According to LAK on r2SCAN geometries, a Ga atom (bonded to 5 O; to 6 O without the defect; 3.38 Å from the defect) at an O vacancy holding one H (charge +1; as H on metal; the missing O was bonded to 3 Ga; nearest metals Ga at 1.7 Å, Ga at 1.8 Å, Ga at 2.6 Å, Ga at 3.3 Å and Ga at 3.4 Å) in amorphous Ga-Zn-O with Ga:Zn = 5:1 (remark: such values missed their lab check; a learned potential made the glass; includes a lasting rearrangement of the glass) has a quadrupole interaction constant C_Q of the ⁷¹Ga nucleus of 24.3 MHz.
At the rev-vdW-DF2//r2SCAN+rVV10 level, the etch step (*N)HfF3 + HCl(g) → *NH + HfClF3(g) (HCl breaking the last Hf-N back bond; once the site has reacted with 2 HF; Hf in place of the reacting Si atom; the site also has a dative bond to *NH2) on β-Si3N4(0001) surface with 6.0 NH2 and 6.0 NH groups per nm² (1.50 nm² surface cell) (remark: not checked against measurements; a proton is already shared or passed in the adsorbed state) shows an energy of adsorption before the reaction step (negative if bound) of -0.99 eV.
At the PBEsol + Kubo-Greenwood level, randomly placed Sn atoms on Si sites in titanium silicide (TiSi2) (space group Fddd) (9% of Si sites, equivalent to 6.2 per 100 total lattice sites, no thermal vibrations, isotropic average) (remark: the extrapolation to zero broadening is over 20% unsure) shows a ρ0 of 13.1 micro-ohm cm and a ratio of residual resistivity ρ0 to defect content of 2.1 μΩ cm per % of sites.
At the DFT (r2SCAN) level, vacancy-mediated Sn diffusion in Ru-Ti compound RuTi (space group Pm-3m) (on the Ti sublattice, in a pair with one Ti vacancy) (remark: this method missed its lab check; an upper bound) shows an extrinsic diffusion activation energy (fixed vacancy concentration) of 2.57 eV.
At the r2SCAN ΔSCF on r2SCAN+rVV10 geometries level, an F atom (bonded to H, and to Zr of the surface; donating an H bond to O) of intact adsorbed HF on hydroxylated monoclinic ZrO2(-111), with 4.5 bridging OH per nm² (coverage 0.75 per nm²) (remark: not checked against measurements; at best metastable, as a reacted form is lower) shows a F 1s binding energy minus that of F bonded to H in gaseous HF of -4.05 eV, an initial-state contribution to the F 1s core-level shift relative to F bonded to H in gas-phase HF of -0.78 eV and a final-state contribution to the F 1s core-level shift relative to F bonded to H in gas-phase HF of -3.27 eV.
At the DFT (r2SCAN) level, an In atom (bonded to 4 O and 1 H; to 5 O without the defect; 2.37 Å from the defect) at an O vacancy with one H 2.1 Å away (charge -1; as H on metal; the missing O was bonded to 3 In; the metals nearest to the vacant site are In at 1.7 Å, In at 1.8 Å, In at 2.2 Å, In at 3.6 Å and In at 3.9 Å) in amorphous In-Zn-O with In:Zn = 5:1 (remark: such values missed their lab check, which had only other elements; a learned potential made the glass; the structure isn't a minimum in HSE06; metals trap two of the electrons, and in HSE06 such forms are almost never as stable as charge +1) shows a ¹¹⁵In nuclear quadrupole coupling constant (C_Q) of -343 MHz and an electric field gradient asymmetry parameter of 0.22.
At the DD-RSH-CAM level, Pt_{i} in ferroelectric TaLiO3 (remark: a lower state may be missing; spin-orbit coupling matters here, and is left out; less sure for a partly filled d or f shell; a charge may not be stable; the carriers may be the host's own; the guest may have taken a host atom's site; this method missed its lab check) shows a (5+/4+) level relative to the valence band maximum of 1.29 eV and a (5+/4+) level's depth below the conduction band minimum of 5.25 eV.
According to hybrid DFT (HSE06), Pt_{Mg} in magnesium oxide (MgO) (space group Fm-3m) (charge +1, spin 1/2, about D4h symmetry, nucleus: Mg with 6 O at 2.02 to 2.11 Å, 4.28 Å from the atom with the most spin, mean of 2 alike) (remark: the isotropic part lacks core polarization) has a smallest-magnitude principal value of the ²⁵Mg hyperfine tensor of -4.78 MHz, a ²⁵Mg principal hyperfine coupling constant of intermediate magnitude of -4.78 MHz and a ²⁵Mg principal hyperfine coupling constant of largest magnitude of -6.65 MHz.